We ran DFT (r2SCAN) on the Σ21 (541)[-111] symmetric tilt grain boundary in fcc Rh (remark: this method missed its lab check; a lower structure may exist) and found that its interfacial energy of the grain boundary is 1.538 J m⁻² and its ΔV/A is 0.32 angstrom.

We ran DFT (r2SCAN) on the Σ21 (4-21)[11-2] symmetric tilt grain boundary in bcc Mo (remark: this method missed its lab check) and found that its interfacial energy of the grain boundary is 2.183 J m⁻² and its ΔV/A is 0.27 angstrom.

When the Σ65 (810)[001] symmetric tilt grain boundary in fcc Cu is calculated with DFT (PBEsol) (remark: the same calculation in r2SCAN missed its lab check; a lower structure may exist; sensitive to the k-points; may depend on the cell's size), the specific grain boundary energy is 0.820 J m⁻².

We ran DFT (PBEsol) on the Σ33(441)[1-10] symmetric tilt GB in fcc Ir (remark: the same calculation in r2SCAN missed its lab check) and found that its specific grain boundary energy is 1.811 J m⁻².

We ran RPBE on (30-31)/(30-31) symmetric tilt interface with common [1-210] axis between two grains of hcp Ru (remark: the same calculation in r2SCAN missed its lab check; a lower structure may exist; may depend on the cell's size) and found that its specific grain boundary energy is 1.577 J m⁻².

When the Σ59(553)[1-10] symmetrical tilt boundary in an fcc Al bicrystal is calculated with DFT (PBEsol) (remark: the same calculation in r2SCAN missed its lab check), the specific grain boundary energy is 0.516 J m⁻².

We ran DFT (r2SCAN) on the asymmetric 26.5° grain boundary (7 -12 4)/(-13 -6 2) (Σ19) in CsCl-type RuAl (remark: not checked against measurements) and found that its interfacial energy of the grain boundary is 1.31 J m⁻².

When the Σ5 (790)/(11 -3 0)[001] asymmetric tilt grain boundary in bcc Ta is calculated with RPBE (remark: the same calculation in r2SCAN missed its lab check), the specific grain boundary energy is 1.455 J m⁻².